compound; symmetry; system; theory; result
RbAu3Se2; P-3m1; element: Rb; PBEsol, harmonic; root-mean-square displacement of Rb along one axis at 298 K by PBEsol 0.224 Å
(S2F3)(AsF6); P21; -; r2SCAN+D4; magnetic moment 0.00 μB per atom
Na2RuVO6; Fm-3m; -; r²SCAN; "density 4.58 g/cm³; cohesive energy 4.88 eV/atom; states at Fermi level 0.092 per eV per atom"
Ba3CoO5; I4/mcm; -; r²SCAN; volume 17.1 Å³ per atom
Cu2ZnO4; Fd-3m; -; r2SCAN+rVV10; "largest atomic moment 1.04 μB; magnetisation 0.67 T"
thallium(I) metaphosphate; Pnma; -; HSE06; calculated band gap 5.21 eV
Mn2Fe2PdZn; Cm; -; r²SCAN; formation energy -0.10 eV per atom
ScCrO4; I41/amd; -; r2SCAN+U; magnetic moment 0.17 μB per atom